{"compound": "hcp Li", "system": "(0001) facet, 15.0 Å slab", "method": "DFT (PBEsol)", "surface energy σ [J m-2]": 0.52}
{"compound": "hexagonal Na3Sb", "system": "(0001) facet, 14.2 Å slab", "method": "RPBE", "remark": "doubtful: it includes the strain energy of another functional's geometry", "surface energy σ [J m-2]": 0.22}
{"compound": "Y2Sc3N5", "space_group": "I4/mmm", "system": "(110) surface, 4.7 Å film", "method": "vdW-DF-cx", "remark": "doubtful: it includes the strain energy of another functional's geometry", "surface energy σ [J m-2]": 1.35}
{"compound": "TiTa2N3", "space_group": "I4/mmm", "system": "(0 0 1) facet, 6.5 Å slab", "method": "vdW-DF-cx", "remark": "doubtful: it includes the strain energy of another functional's geometry", "surface energy σ [J m-2]": 1.77}
{"compound": "SnSiO4", "space_group": "Cmmm", "system": "(0 1 0) facet, 6.4 Å slab", "method": "PBE+D3(BJ)", "remark": "doubtful: it includes the strain energy of another functional's geometry", "surface energy σ [J m-2]": 1.22}
{"compound": "TiO2-II", "space_group": "Pbcn", "system": "(0 1 0) facet, 5.5 Å slab", "method": "MACE-MPA-0 (machine-learned potential)", "surface energy σ [J m-2]": 0.68, "experimental value": "TiO2 (rutile, P42/mnm): mean surface energy 2.2 J/m² (surface enthalpy)"}
{"compound": "RuAs4", "space_group": "P2_1/c", "system": "(0 1 0) facet, 5.1 Å slab", "method": "DFT (PBEsol)", "remark": "doubtful: it includes the strain energy of another functional's geometry", "surface energy σ [J m-2]": 0.86}
{"compound": "InAlPSb", "space_group": "R3m", "system": "(11-20) facet, 6.4 Å slab", "method": "DFT (PBEsol)", "surface energy σ [J m-2]": 0.66}
{"compound": "TaAsP", "space_group": "C2/m", "system": "(1 0 0) facet, 11.9 Å slab", "method": "DFT (PBE)", "remark": "doubtful: it includes the strain energy of another functional's geometry", "surface energy σ [J m-2]": 1.54}
{"compound": "B2 YRh", "space_group": "Pm-3m", "system": "(110) surface, 7.2 Å film", "method": "DFT (PBE)", "remark": "doubtful: it includes the strain energy of another functional's geometry", "surface energy σ [J m-2]": 1.26}
{"compound": "hexagonal Li3P", "system": "(11-20) facet, 6.3 Å slab", "method": "SevenNet-l3i5+D3(BJ) (machine-learned potential)", "surface energy σ [J m-2]": 1.19}
{"compound": "Cs2NaBr3", "space_group": "P-3m1", "system": "(11-20) facet, 7.1 Å slab", "method": "PET-OMat-S (machine-learned potential)", "surface energy σ [J m-2]": 0.13}
{"compound": "KF", "space_group": "Fm-3m", "system": "(110) surface, 11.3 Å film", "method": "PET-MAD-S 1.6+D3(BJ) (machine-learned potential)", "surface energy σ [J m-2]": 0.59}
{"compound": "LaY4N5", "space_group": "R-3m", "system": "(11-20) surface, 3.5 Å film", "method": "PET-OMAD-S (machine-learned potential)", "surface energy σ [J m-2]": 1.45}
{"compound": "PtNiTe2", "space_group": "P-3m1", "system": "(10-10) facet, 10.8 Å slab", "method": "MACE-MPA-0 (machine-learned potential)", "surface energy σ [J m-2]": 0.29}
{"compound": "Ga2S2Se", "space_group": "Cc", "system": "(0 1 0) facet, 13.1 Å slab", "method": "DFT (PBEsol)", "surface energy σ [J m-2]": 0.43}